With PBEsol, we obtain for a bismuth-for-scandium substitution (site 2 of 2) in scandium sulfide (Sc3S4) in Cmmm, No. 65 (substituted fraction x = 1/12) a substitution energy of 5.19 eV.

Calculations on a fluorine-for-carbon substitution in CV2 in P-3m1, No. 164 (substituted fraction x = 1/9) with SCAN+rVV10 (remark: doubtful: it includes the strain energy of another functional's geometry) yield a substitution energy of -0.22 eV.